Simulation summary

Crystal  Space group  System  Functional  Remark  Result
LaF₂I  R3̄m, No. 166  neutral F vacancy (6-fold site), 32-atom host supercell  r²SCAN  -  total spin moment per cell 1 μB; highest spin magnetic moment among all atomic sites 0.095 μB
Ca2ScBiO6  P21/c  Sn substituting for Bi, 1 in 4  OFR2  -  total spin moment per cell 1.001 μB; highest spin magnetic moment among all atomic sites 0.129 μB
kapellasite (H₆Cu₃ZnO₆Cl₂)  -  Ag on the Cu site, 1/6 substitution  r²SCAN  doubtful  total spin moment per cell 6 μB
Mg₃CdSn₂O₆ (magnesium cadmium tin oxide)  Pm, No. 6  Cu on the Sn site (4-fold site), 1/4 substitution  r²SCAN  -  total spin moment per cell 1 μB; highest spin magnetic moment among all atomic sites 0.614 μB
KB₂SbO₆  R3̄, No. 148  Mo on the Sb site, 1/4 substitution  WC  -  total spin moment per cell 1 μB; highest spin magnetic moment among all atomic sites 0.771 μB
ZnAl₂O₄ spinel  Fd3̄m, No. 227  As on the Zn site, 1/4 substitution  r2SCAN+rVV10  -  total spin moment per cell 1 μB; highest spin magnetic moment among all atomic sites 0.279 μB
BiBr (bismuth bromide)  P1̄, No. 2  Pb on the Bi site (site 1 of 4), 1/16 substitution  PBEsol+D3(BJ)  doubtful: it relaxed to a cell whose proportions differ from the given one's by over 8%  total spin moment per cell 0.000 μB; highest spin magnetic moment among all atomic sites 0.000 μB
ramsdellite-type TiO₂  -  Cu on the Ti site, 1/8 substitution  GGA-PBEsol  -  total spin moment per cell 1 μB; highest spin magnetic moment among all atomic sites 0.375 μB